## TS1 for Ga–N cleavage by H2SO4 in the GaN cluster model Ga(OH)2(H2O)-NHGa(OH)2(H2O) in aqueous solution, 3 further explicit waters, etchant at 1 mol/L, its parts already together, a path on which the metal first binds the new group; at this point: Ga-O forms
ωB97M-V/SMD//B3LYP-D4 results
bond order (Wiberg) of the Ga–N linkage to the departing fragment: 0.55
charge of the central Ga in Knizia's intrinsic atomic orbital scheme: 1.34 e
intrinsic atomic orbital (IAO) charge of the departing nitrogen: -0.94 e
WBI(Ga–O, forming): 0.12

## the reaction H2* → 2 H* on Al-terminated Al3Ti(110) precovered with 8.6 I per nm², 1.4 nm² cell
RPBE//rev-vdW-DF2 results
remark: the surface itself rearranges; the layer rearranges into a lower form than its reference; the layer has a lower arrangement that the search missed; counts from the reactant's rearranged layer; the top may be too high, as its layer is in a higher form than the reactant's; the search may have missed a lower arrangement of the layer; may include a further rebuilding of the surface; a lower path may have been missed; DFT didn't follow the whole path
forward activation barrier from the adsorbed reactant: 1.66 eV

## bare (110) face of Mo, one impact of a neutral 50 eV Ar atom, incident at 90° to the surface plane, undeflected path 1.56 Å from one Mo and 1.68 Å from a second, both in the topmost layer, target temperature 0 K, depth increasing inward from the highest host atom
r2SCAN molecular dynamics results
remark: one trajectory, not a mean
nearest-neighbor distance of the projectile at t = 0.8 fs: 4.22 Å
nearest-neighbor distance of the projectile at t = 5 fs: 3.63 Å
nearest-neighbor distance of the projectile at t = 9.2 fs: 3.05 Å
nearest-neighbor distance of the projectile at t = 13.4 fs: 2.52 Å
nearest-neighbor distance of the projectile at t = 17.7 fs: 2.05 Å
nearest-neighbor distance of the projectile at t = 22.4 fs: 1.74 Å

## amorphous Ga-Zn mixed oxide with a molar Ga-to-Zn ratio of 1:5, hydroxyl's O at interstitial H (charge -1; with two electrons trapped on metals)
LAK ΔSCF on r2SCAN geometries results
remark: a learned potential made the glass; some sites may ionize in a larger cell; most sites include a lasting rearrangement of the glass; most sites are probably less stable than at charge +1
1-sigma scatter of the oxygen 1s core-electron binding energy shift (ΔCEBE) across 30 sites: 0.43 eV